optB88-vdW//r2SCAN+rVV10 gives the reaction [C8H18O3P]* + Ru(tmm)(CO)3 → [C8H18O3P]Ru(tmm)(CO)2* + CO (Ru(tmm)(CO)3 = tricarbonyl(trimethylenemethane)ruthenium) at a full inhibitor layer of octylphosphonic acid (bound by OctPO3H2 + OH* → PC8H18O3* + H2O; 0.7 per nm²) on methylated a-SiO2 (SiOCH model) with 2.8 Si-CH3 and 1.4 OH per nm² (in-plane cell area 1.45 nm²) (remark: not checked against measurements; an unconfirmed saddle; one patch of a glass that a learned potential made; the slab may have a lower form) a transition-state energy referenced to the reactants at infinite separation of 1.16 eV and a surface reaction barrier starting from the adsorbed state of 2.04 eV.
optB88-vdW//r2SCAN+rVV10 predicts that the reaction [CH3O3S]* + MoCl5 → Cl* + [CH3O3S]MoCl4 at a full inhibitor layer of methanesulfonic acid (bound by MeSO3H + NH2* → CH3SO3* + NH3; 3.4 per nm²), less one molecule per cell, on amorphous Si3N4 with 4.3 NH2 and 4.3 NH per nm² (1.16 nm² cell) (remark: not checked against measurements; from a constrained structure, not a true saddle; its edge-sharing tetrahedra may be unusually reactive; one patch of a glass that a learned potential made; the slab has a lower form) has a transition-state energy referenced to the reactants at infinite separation of 1.73 eV and a surface reaction barrier starting from the adsorbed state of 2.91 eV.
r2SCAN+rVV10 gives the reaction HfCp(OMe)3 → Hf(C5H5)(OMe)2* + OMe* (HfCp(OMe)3 = (cyclopentadienyl)trimethoxohafnium) at a full inhibitor layer of butanethiol (bound by BuSH → C4H9S* + ½ H2; 5.7 per nm²), less one molecule per cell, on clean ruthenium (0001) surface (in-plane cell area 1.57 nm²) (remark: not checked against measurements; from a constrained structure, not a true saddle) a transition-state energy referenced to the reactants at infinite separation of 2.72 eV, a surface reaction barrier starting from the adsorbed state of 3.45 eV and a ΔE_TS = E_TS(with inhibitor) − E_TS(without inhibitor), best site on each surface of 5.16 eV.
ωB97M-V//r2SCAN+rVV10 gives the reaction Mo(CO)6 → Mo(CO)5* + CO at a full inhibitor layer of iodoethane (bound by EtI + H* → C2H5* + HI; 4.5 per nm²), less one molecule per cell, on a-Al2O3 with a surface OH coverage of 7.2 per nm² (in-plane cell area 1.11 nm²) (remark: not checked against measurements; an unconfirmed saddle; one patch of a glass that a learned potential made; the slab has a lower form) a transition-state energy referenced to the reactants at infinite separation of 0.66 eV and a surface reaction barrier starting from the adsorbed state of 1.31 eV.
rev-vdW-DF2//r2SCAN+rVV10 gives the reaction HfCp2Me2 → Hf(C5H5)2Me* + Me* (HfCp2Me2 = bis(cyclopentadienyl)dimethylhafnium) at a full inhibitor layer of ethanol (bound by EtOH → C2H5O* + ½ H2; 6.7 per nm²) on bare W(110) (1.48 nm² cell) (remark: not checked against measurements; its electronic state is in doubt; the inhibitors move aside, over an unknown barrier) a transition-state energy referenced to the reactants at infinite separation of 3.21 eV, a surface reaction barrier starting from the adsorbed state of 3.74 eV and a ΔE_TS = E_TS(with inhibitor) − E_TS(without inhibitor), best site on each surface of 5.09 eV.
optB88-vdW//r2SCAN+rVV10 predicts that the reaction O-H* + HfCp(NMe2)3 → O-Hf(C5H5)(NMe2)2* + HNMe2 (HfCp(NMe2)3 = (cyclopentadienyl)tris(dimethylamido)hafnium) at a full inhibitor layer of aniline (bound by aniline + OH* → C6H6N* + H2O; 4.2 per nm²), less one molecule per cell, on a-HfO2 with a surface OH coverage of 6.7 per nm² (in-plane cell area 1.19 nm²) (remark: not checked against measurements; a surface atom is drawn up, over an unknown barrier; an unconfirmed saddle; one patch of a glass that a learned potential made) has a transition-state energy referenced to the reactants at infinite separation of 0.23 eV, a surface reaction barrier starting from the adsorbed state of 1.29 eV and a ΔE_TS = E_TS(with inhibitor) − E_TS(without inhibitor), best site on each surface of 1.96 eV.